Measurements on Fe3Si (Fm-3m) find a linear thermal expansion coefficient of 11 10⁻⁶/K (BiF3 type (D03)). With r2SCAN, we obtain for gupeiite (triiron silicide) an average linear thermal expansion coefficient at 100 K of 9.7 ppm/K, an average linear thermal expansion coefficient at 200 K of 15.0 ppm/K, an average linear thermal expansion coefficient at 300 K of 16.8 ppm/K, an average linear thermal expansion coefficient at 400 K of 17.5 ppm/K, an average linear thermal expansion coefficient at 500 K of 17.9 ppm/K and an average linear thermal expansion coefficient at 700 K of 18.4 ppm/K.

With r2SCAN, we obtain for CaHg2 (P6/mmm) an average linear thermal expansion coefficient at 100 K of 25.0 ppm/K, an average linear thermal expansion coefficient at 200 K of 28.0 ppm/K and an average linear thermal expansion coefficient at 300 K of 28.0 ppm/K.

Calculations on ordered TiGe0.5Si1.5 (Pmmn) with r2SCAN yield an average linear thermal expansion coefficient at 100 K of 4.0 ppm/K, an average linear thermal expansion coefficient at 200 K of 8.2 ppm/K, an average linear thermal expansion coefficient at 300 K of 9.6 ppm/K, an average linear thermal expansion coefficient at 400 K of 10.2 ppm/K, an average linear thermal expansion coefficient at 500 K of 10.6 ppm/K and an average linear thermal expansion coefficient at 700 K of 10.8 ppm/K.

Calculations on SnGe7Te8 (R3m) with r2SCAN+rVV10 yield an average linear thermal expansion coefficient at 100 K of 12.5 ppm/K, an average linear thermal expansion coefficient at 200 K of 13.5 ppm/K, an average linear thermal expansion coefficient at 300 K of 13.7 ppm/K, an average linear thermal expansion coefficient at 400 K of 13.8 ppm/K, an average linear thermal expansion coefficient at 500 K of 13.8 ppm/K and an average linear thermal expansion coefficient at 700 K of 13.8 ppm/K.

With r2SCAN, we obtain for BaTi2O5 (C2) an average linear thermal expansion coefficient at 100 K of 5.7 ppm/K, an average linear thermal expansion coefficient at 200 K of 8.9 ppm/K, an average linear thermal expansion coefficient at 300 K of 10.2 ppm/K, an average linear thermal expansion coefficient at 400 K of 10.9 ppm/K, an average linear thermal expansion coefficient at 500 K of 11.3 ppm/K and an average linear thermal expansion coefficient at 700 K of 11.6 ppm/K.

Calculations on hexagonal trinickel nitride with r2SCAN yield an average linear thermal expansion coefficient at 1000 K of 11.7 ppm/K and an average linear thermal expansion coefficient at 1300 K of 12.0 ppm/K.

With r2SCAN+rVV10, we obtain for ordered In0.875Ga0.125P (F-43m) an average linear thermal expansion coefficient at 1000 K of 5.5 ppm/K and an average linear thermal expansion coefficient at 1300 K of 5.6 ppm/K.

With r2SCAN, we obtain for La3CoAlS7 (P63) an average linear thermal expansion coefficient at 1000 K of 10.4 ppm/K and an average linear thermal expansion coefficient at 1300 K of 10.4 ppm/K.

With r2SCAN, we obtain for ordered Hf0.25Ti0.75C (Pm-3m) an average linear thermal expansion coefficient at 100 K of 2.1 ppm/K, an average linear thermal expansion coefficient at 200 K of 4.9 ppm/K, an average linear thermal expansion coefficient at 300 K of 6.4 ppm/K, an average linear thermal expansion coefficient at 400 K of 7.2 ppm/K, an average linear thermal expansion coefficient at 500 K of 7.7 ppm/K and an average linear thermal expansion coefficient at 700 K of 8.1 ppm/K.

Calculations on ordered MoSe1.5S0.5 (P3m1) with r2SCAN+rVV10 yield an average linear thermal expansion coefficient at 1000 K of 8.5 ppm/K and an average linear thermal expansion coefficient at 1300 K of 8.5 ppm/K.

With r2SCAN+rVV10, we obtain for Th3P4-type La3Te4 an average linear thermal expansion coefficient at 1000 K of 16.7 ppm/K.

When GaP (sphalerite, F-43m) is measured, the linear thermal expansion coefficient is 4.7 10⁻⁶/K. With r2SCAN, we obtain for wurtzite gallium monophosphide (P63mc) an average linear thermal expansion coefficient at 100 K of 1.4 ppm/K, an average linear thermal expansion coefficient at 200 K of 4.1 ppm/K, an average linear thermal expansion coefficient at 300 K of 5.3 ppm/K, an average linear thermal expansion coefficient at 400 K of 5.8 ppm/K, an average linear thermal expansion coefficient at 500 K of 6.0 ppm/K and an average linear thermal expansion coefficient at 700 K of 6.3 ppm/K.

Experimentally, Sn (Fd-3m) has a linear thermal expansion coefficient of 5.4 10⁻⁶/K (α, diamond). Calculations on gray tin (elemental tin) with r2SCAN yield an average linear thermal expansion coefficient at 100 K of 3.8 ppm/K, an average linear thermal expansion coefficient at 200 K of 5.8 ppm/K, an average linear thermal expansion coefficient at 300 K of 6.3 ppm/K, an average linear thermal expansion coefficient at 400 K of 6.5 ppm/K, an average linear thermal expansion coefficient at 500 K of 6.6 ppm/K and an average linear thermal expansion coefficient at 700 K of 6.7 ppm/K.

With r2SCAN, we obtain for SiB3 (Imma) an average linear thermal expansion coefficient at 1000 K of 6.8 ppm/K and an average linear thermal expansion coefficient at 1300 K of 7.0 ppm/K.

Calculations on Zr3GeO8 (I-42m) with r2SCAN yield an average linear thermal expansion coefficient at 200 K of 5.0 ppm/K, an average linear thermal expansion coefficient at 300 K of 6.4 ppm/K, an average linear thermal expansion coefficient at 400 K of 7.1 ppm/K, an average linear thermal expansion coefficient at 500 K of 7.5 ppm/K, an average linear thermal expansion coefficient at 700 K of 7.9 ppm/K and an average linear thermal expansion coefficient at 1000 K of 8.1 ppm/K.

Calculations on Hf5BN4 (I4/m) with r2SCAN yield an average linear thermal expansion coefficient at 1000 K of 7.9 ppm/K and an average linear thermal expansion coefficient at 1300 K of 8.0 ppm/K.